amorphous oxide of Ga and Zn in the atomic ratio 5:1, O atom (neighbours Ga at 1.87 Å (which has 4 O), Ga at 1.95 Å (5 O), Ga at 2.00 Å (4 O); 1.79 Å from the defect) at an O vacancy with one H 2.9 Å away (charge 0; as H on metal; the missing O was bonded to 3 Ga; the metals nearest to the vacant site are Ga at 1.7 Å, Ga at 1.8 Å, Ga at 2.2 Å, Ga at 3.4 Å and Ga at 3.4 Å) by HSE06 on r2SCAN geometries (remark: not checked against measurements; a learned potential made the glass; this form is never the stable one in HSE06) -> isotropic ¹⁷O hyperfine coupling -68.5 MHz, principal ¹⁷O hyperfine value (smallest in size) -55.0 MHz, principal ¹⁷O hyperfine value (middle in size) -55.8 MHz, principal ¹⁷O hyperfine value (largest in size) -94.7 MHz
a-InGaZnO4 cooled at a rate of 270 × 10¹² K/s, O atom (neighbours Ga at 1.85 Å (which has 4 O), Zn at 2.23 Å (5 O), In at 2.23 Å (3 O), In at 2.25 Å (5 O); 4.51 Å from the defect) at an O vacancy holding one H (charge 0; as H on metal; the missing O was bonded to 1 In and 3 Zn; nearest metals Zn at 1.9 Å, Zn at 2.1 Å, Zn at 2.3 Å, In at 2.5 Å and Ga at 3.7 Å) by DFT-r2SCAN (remark: not checked against measurements; a learned potential made the glass; the structure isn't a minimum in HSE06; this form is never the stable one in HSE06) -> isotropic ¹⁷O hyperfine coupling -101 MHz, principal ¹⁷O hyperfine value (smallest in size) -87.0 MHz, principal ¹⁷O hyperfine value (middle in size) -87.0 MHz, principal ¹⁷O hyperfine value (largest in size) -130 MHz
amorphous oxide of In and Ga in the atomic ratio 1:2, O atom (neighbours Ga at 1.83 Å (which has 3 O), Ga at 1.85 Å (4 O), Ga at 2.19 Å (4 O); 1.78 Å from the defect) at an O vacancy holding one H (charge 0; as H on metal; the missing O was bonded to 3 Ga; nearest metals Ga at 1.6 Å, Ga at 2.2 Å, Ga at 2.6 Å, Ga at 2.8 Å and Ga at 3.1 Å) by DFT-r2SCAN (remark: not checked against measurements; a learned potential made the glass; this form is never the stable one in HSE06) -> isotropic ¹⁷O hyperfine coupling -51.0 MHz, principal ¹⁷O hyperfine value (smallest in size) -34.0 MHz, principal ¹⁷O hyperfine value (middle in size) -34.7 MHz, principal ¹⁷O hyperfine value (largest in size) -84.2 MHz
amorphous indium gallium zinc oxide with an atomic ratio of In:Ga:Zn = 2:1:3, O atom (neighbours Zn at 1.94 Å (which has 4 O), Zn at 2.00 Å (4 O), In at 2.11 Å (5 O), In at 2.44 Å (4 O); 3.03 Å from the defect) at an O vacancy with one H 3.0 Å away (charge 0; as H on metal; the missing O was bonded to 2 In and 2 Zn; the metals nearest to the vacant site are In at 1.8 Å, Zn at 2.1 Å, Zn at 2.1 Å, Zn at 2.5 Å and Zn at 3.4 Å) by DFT-r2SCAN (remark: not checked against measurements; a learned potential made the glass; the structure isn't a minimum in HSE06; this form is never the stable one in HSE06) -> isotropic ¹⁷O hyperfine coupling -39.5 MHz, principal ¹⁷O hyperfine value (smallest in size) -28.6 MHz, principal ¹⁷O hyperfine value (middle in size) -28.7 MHz, principal ¹⁷O hyperfine value (largest in size) -61.1 MHz
amorphous oxide of Ga and Zn in the atomic ratio 1:5, O atom (neighbours Zn at 1.87 Å (which has 2 O), Zn at 1.89 Å (4 O), Zn at 1.89 Å (4 O); 5.05 Å from the defect) at an O vacancy holding one H (charge 0; as H on metal; the missing O was bonded to 2 Ga and 1 Zn; nearest metals Ga at 1.7 Å, Zn at 2.0 Å, Ga at 2.9 Å, Zn at 3.0 Å and Zn at 3.3 Å) by HSE06 on r2SCAN geometries (remark: not checked against measurements; a learned potential made the glass; it may ionize in a larger cell; this form is never the stable one in HSE06) -> isotropic ¹⁷O hyperfine coupling -58.5 MHz, principal ¹⁷O hyperfine value (smallest in size) -52.5 MHz, principal ¹⁷O hyperfine value (middle in size) -52.9 MHz, principal ¹⁷O hyperfine value (largest in size) -70.2 MHz
amorphous oxide of In and Zn in the atomic ratio 2:1, O atom (neighbours In at 2.12 Å (which has 5 O), In at 2.13 Å (3 O), Zn at 2.19 Å (5 O), In at 2.23 Å (6 O); 2.92 Å from the defect) at an O vacancy with one H 2.7 Å away (charge 0; as H on metal; the missing O was bonded to 3 In; the metals nearest to the vacant site are In at 1.7 Å, Zn at 2.4 Å, In at 2.5 Å, Zn at 2.5 Å and Zn at 3.2 Å) by LAK on r2SCAN geometries (remark: not checked against measurements; a learned potential made the glass; the structure isn't a minimum in HSE06; it may ionize in a larger cell; this form is never the stable one in HSE06) -> isotropic ¹⁷O hyperfine coupling -24.6 MHz, principal ¹⁷O hyperfine value (smallest in size) -17.0 MHz, principal ¹⁷O hyperfine value (middle in size) -17.5 MHz, principal ¹⁷O hyperfine value (largest in size) -39.3 MHz
amorphous indium gallium zinc oxide with an atomic ratio of In:Ga:Zn = 3:2:1, O atom (neighbours Ga at 1.85 Å (which has 4 O), Ga at 1.90 Å (3 O), Zn at 1.91 Å (3 O); 2.63 Å from the defect) at an O vacancy with one H 3.4 Å away (charge 0; as H on metal; the missing O was bonded to 1 Ga and 3 Zn; the metals nearest to the vacant site are Zn at 1.7 Å, Ga at 1.8 Å, Zn at 2.0 Å, In at 3.2 Å and Ga at 3.5 Å) by HSE06 on r2SCAN geometries (remark: not checked against measurements; a learned potential made the glass; this form is never the stable one in HSE06) -> isotropic ¹⁷O hyperfine coupling -40.3 MHz, principal ¹⁷O hyperfine value (smallest in size) -28.7 MHz, principal ¹⁷O hyperfine value (middle in size) -28.9 MHz, principal ¹⁷O hyperfine value (largest in size) -63.2 MHz